Calculated properties

Task: estimate the r2SCAN result for vacancy-trapped iodine in cubic Al (aluminium) [Fm-3m] (I next to 12 Al) (remark: not checked against measurements; the small cell strains the interstitial, raising its energy).
Answer: ZPE-uncorrected E<sub>bind</sub>(I_i–vacancy) with attraction taken as positive 4.06 eV and interstitial I–vacancy binding energy including zero-point energy (positive = attractive) 4.06 eV

Q: What does ωB97M-V//ωB97X-D3(BJ) give for the product adduct in the gas-phase ligand-exchange reaction of WH<sub>3</sub>Cl<sub>2</sub> with AlH<sub>3</sub> to give WH<sub>4</sub>Cl and AlH<sub>2</sub>Cl (doublet) (remark: not checked against measurements; strong spin-orbit coupling is left out)?
A: The ΔH(298 K) relative to separated reactants is -191.0 kJ mol⁻¹.

Task: estimate the RPBE//rev-vdW-DF2 result for the reaction Pt(CH3)2(CO)2* → Pt(CH2)(CH3)(CO)2* + H* on Si-terminated PtSi(011) (axes b < a < c) precovered with 2.5 H per nm² (1.58 nm² cell) (remark: it may split as it lands).
Answer: activation barrier relative to the adsorbed reactant 1.51 eV

Task: estimate the r2SCAN+rVV10//rev-vdW-DF2 result for HCOOH* dissociation to COOH* + H* on N(CH<sub>3</sub>)<sub>2</sub>/Mo(321) with 3.6 N(CH<sub>3</sub>)<sub>2</sub> species/nm² (1.11 nm² cell) (remark: the same calculation in rev-vdW-DF2 missed its lab check on clean surfaces' barriers).
Answer: activation barrier relative to the adsorbed reactant 0.15 eV, reverse activation barrier from the separately adsorbed products 1.12 eV and transition-state destabilization relative to the clean surface, both energies referenced to the gas (positive = less stable) 0.12 eV

Q: What does rev-vdW-DF2 give for the band of the twist of NH2 bonded to two Hf (one mode per cell) at the reacting site after the step N-H* + MoO2Cl2 → N-MoO2Cl* + HCl on aminated m-HfO<sub>2</sub>(001) (bridging NH<sub>2</sub>: 3.8 nm⁻², bridging OH: 3.8 nm⁻²) (1.1 nm² cell) (remark: not checked against measurements; the product may have lower forms)?
A: The infrared intensity per cell for polarization perpendicular to the surface is 0.1 km/mol.

Q: What does HSE06 on r2SCAN+rVV10 geometries give for Ca-doped layered hexagonal ZnO (25% of cation sites, layers held flat) (clamped to the wurtzite phase's (0001) plane at +3% biaxial strain, one quasi-random Zn36Ca12O48 cell) (remark: not checked against measurements)?
A: The energy referenced to the wurtzite film is 91.9 meV per formula unit.

Task: estimate the rev-vdW-DF2 result for AlH(CH<sub>3</sub>)<sub>2</sub> on Al/Rh-terminated RhAl(110) with 15.8 preadsorbed Rh atoms per nm² (1.01 nm² cell) (remark: this method missed its lab check on clean surfaces; a bond is so stretched that an adsorbate may be little more than its pieces; a pose with a barely broken bond is lower; an adsorbed state may be short-lived; it may split as it lands).
Answer: energy of adsorption (negative = exothermic) -3.20 eV and weakening of adsorption relative to the clean surface (positive if weaker) -0.77 eV

Task: estimate the HSE06 + one-dimensional multiphonon theory result for a vacant titanium site in antiferrodistortive strontium titanium oxide (net spin 1 μB at charge -3 and 0 μB at charge -4) (remark: one charge is never the lowest (negative U); depends on the cell's size; may include a distortion of the host itself; from an extrapolated curve; other routes probably dominate; such values missed their lab check badly, and real capture can be far faster).
Answer: hole capture cross section by direct multiphonon emission at 300 K for the defect in charge state -4 2.9e-19 cm², hole capture cross section by direct multiphonon emission at 150 K for the defect in charge state -4 4.1e-20 cm², hole capture cross section by direct multiphonon emission at 450 K for the defect in charge state -4 7.5e-19 cm², direct multiphonon hole capture coefficient at 300 K for the defect in charge state -4 1.9e-12 cm³/s and activation energy of the hole capture cross section near 300 K for charge state -4 0.07 eV

Task: estimate the RPBE at r2SCAN's lattice result for a pair made of chlorine replacing carbon and a vacant carbon site in 4H-carborundum [P6<sub>3</sub>mc] (4H polytype, charge +2, C1 symmetry).
Answer: ⟨d(Cl–Si)⟩ over 3 Si neighbors of the defect Cl 2.262 angstrom

Task: estimate the LAK ΔSCF on r2SCAN geometries result for a Ga atom (neighbours O at 1.86, 1.87, 1.88, 1.95 and 2.06 Å; nearest metal Ga at 3.02 Å) in amorphous In-Ga oxide (In:Ga = 1:2) (defect-free, quenched sample 8) (remark: not checked against measurements; a learned potential made the glass).
Answer: core-electron binding energy shift ΔCEBE of Ga 2p from the Ga mean in the defect-free film -0.25 eV

Q: What does r2SCAN give for an O atom (bonded to 3 In and 1 Ga; 3.22 Å from the defect) at an O vacancy (charge 0; the missing O was bonded to 1 In, 2 Ga and 1 Zn; nearest metals Ga at 1.8 Å, In at 1.8 Å, Zn at 2.5 Å, Ga at 2.5 Å and Ga at 3.5 Å) in In-Ga-Zn oxide (amorphous, 3:2:1 metal atomic ratio) (remark: not checked against measurements; a learned potential made the glass; with the core hole its sign may differ)?
A: The initial-state ΔBE(O 1s) vs. the O mean in the defect-free film is 0.12 eV and the change in the atom's initial-state O 1s binding energy on introducing the defect is -0.09 eV.

Task: estimate the rev-vdW-DF2 result for the band of the in-plane vibration of H bonded to three Ru (the 3rd highest in wavenumber of 3 such; 2 modes per cell) at the reacting site after the step SiH2Cl* → SiH2* + Cl* (earlier: SiH2Cl2 dissociates at its bond to Cl) on bare Ru(0001) (1.0 nm² cell) (remark: not checked against measurements; two H had left the Si atom beforehand, which the equation doesn't show; the product may have lower forms).
Answer: infrared intensity per cell for polarization perpendicular to the surface 0.2 km/mol